Simulation summary

formula  symmetry  case  method  result  expt.
BAlAsSb  R3m, No. 160  -  PET-OMat-S (machine-learned potential)  Hill-averaged shear modulus G<sub>H</sub> 51.41 GPa; VRH Young's modulus 125.9 GPa; C<sub>11</sub> 146.8 GPa; C<sub>12</sub> 40.03 GPa; C<sub>13</sub> 33.05 GPa; C<sub>33</sub> 180.5 GPa  -
ScInAlN<sub>3</sub>  Cm, No. 8  Cm order with 29% unlike pairs  PET-MAD-S 1.6+D3(BJ) (machine-learned potential)  Hill-averaged shear modulus G<sub>H</sub> 67.40 GPa; VRH Young's modulus 177.1 GPa; maximum zone-centre vibrational frequency of the computational cell 750.8 cm⁻¹; energy difference ΔE with respect to the Cc ordered configuration -4.221 meV per atom  -
Ba<sub>3</sub>HfPb<sub>2</sub>O<sub>9</sub>  P4/mmm, No. 123  -  MACE-MPA-0 (machine-learned potential)  Hill-averaged shear modulus G<sub>H</sub> 65.31 GPa; VRH Young's modulus 165.3 GPa; C<sub>11</sub> 221.2 GPa; C<sub>12</sub> 66.11 GPa; C<sub>13</sub> 65.63 GPa; C<sub>33</sub> 222.5 GPa  -
perovskite rubidium manganese fluoride  Pm-3m, No. 221  -  GGA-PBEsol  Hill-averaged shear modulus G<sub>H</sub> 30.55 GPa; VRH Young's modulus 79.88 GPa; highest spin magnetic moment among all atomic sites 4.094 μ_B; Voigt-Reuss-Hill Poisson ratio ν<sub>VRH</sub> 0.308; polycrystalline P-wave velocity 4.997 km/s; transverse elastic wave velocity in the polycrystal 2.634 km/s  shear modulus = 34 GPa (cubic perovskite), Poisson's ratio = 0.284 (cubic perovskite, 300 K, Hill average of measured single-crystal elastic constants, ultrasonic pulse), longitudinal speed of sound = 5.12 km/s (perovskite structure, polycrystal), transverse speed of sound = 2.811 km/s (cubic perovskite, 295 K, Hill average of single-crystal elastic constants, ultrasonic pulse)